{"compound": "pristine Ni(111)", "system": "ordered monolayer of the phosphonic acid C6H7O3P (R-PO(OH)2 → RPO3H* + ½ H2, R = phenyl), Γ = 3.85 molecules nm⁻², 2/cell", "method": "BEEF-vdW on rev-vdW-DF2 geometries", "remark": "not checked against measurements; uncertain by about 0.2 μB", "spin moment of the ferromagnetic slab after coating minus that before [μB per molecule]": 0.2}
{"compound": "VN", "space_group": "P-6m2", "system": "F trapped at a vacancy of V, F next to 2 V and 4 N, including the vacancy's formation, F taken from F2 gas, removed V referred to the pure element", "method": "RPBE on rescaled r²SCAN geometries", "remark": "not checked against measurements", "solution energy E_sol excluding zero-point energy [eV]": 4.16, "zero-point-corrected dissolution energy (zero-point term from r²SCAN) [eV]": 4.23}
{"compound": "a-SiO₂ (1 OH : 6 Si) with a single Sn interstitial", "system": "E_F at midgap", "method": "HSE06 on r²SCAN geometries", "remark": "not checked against measurements; the glass is a bond-switching model; no lower charge was tried", "most stable charge state [e]": 0.00}
{"compound": "iodine-passivated Ge(100)-2×1 surface with one iodine atom on each dimer atom", "system": "etch step (*Ge)2(*GeI)GeI + H2O(g) → (*Ge)2(*GeI)Ge(OH) + HI(g) (H2O replacing I), simulation box with 1.28 nm² in-plane area", "method": "HSE06-D3(BJ)//r²SCAN+rVV10", "remark": "r2SCAN+rVV10 missed its lab check on barriers", "ΔE‡ relative to the adsorbed reactants [eV]": 1.23, "saddle-point energy relative to the separated-reactant asymptote [eV]": 0.93, "activation energy of the reverse reaction starting from the adsorbed products [eV]": 0.41, "ΔE_overall (maximum of later-state minus earlier-state energy, incl. desorption) [eV]": 1.24}
{"compound": "clean AlAs(110)", "system": "reaction Be (adatom) + Al (top layer) → Be (top layer) + Al (adatom) (incorporation of an adatom), 1.36 nm² cell", "method": "r²SCAN+rVV10", "mean length of the Be atom's bonds to the host (as an adatom) [Å]": 2.29, "mean length of the Be atom's bonds to the host (in the top layer) [Å]": 2.20}
{"compound": "germanium-doped Hf₀.₇₅Zr₀.₂₅O₂, orthorhombic, space group Pbcn (No. 60), 3.12% cation-site doping", "system": "unstressed, disorder represented by a single Hf₂₃Zr₈GeO₆₄ quasirandom cell", "method": "r2SCAN", "remark": "not checked against measurements", "energy relative to the polar orthorhombic Pca2_1 phase [meV per formula unit]": 18.0}
{"compound": "decomposition of surface-bound SiH₃N(CH₃)₂ to surface-bound SiH₂N(CH₃)₂ and H on Si-terminated PtSi(011) (b < a < c) bearing an Cl precoverage of 6.3 per nm²", "system": "slab area 1.58 × 10⁻¹⁴ cm² per cell", "method": "optB88-vdW//rev-vdW-DF2", "remark": "the same calculation in rev-vdW-DF2 missed its lab check on clean surfaces' barriers", "E_a from the adsorbed reactant [eV]": 1.00, "transition-state level on the energy profile, with the gas-phase reactant as zero [eV]": 0.50}
{"compound": "GaN (gallium nitride)", "system": "P_N–Nᵢ pair, charge +1, C1 symmetry, local vibrational mode: the 2nd highest of 6 found about its light atoms", "method": "PBEsol at r²SCAN's lattice", "remark": "may lie within the host's longitudinal optical band", "harmonic frequency [cm^-1]": 737}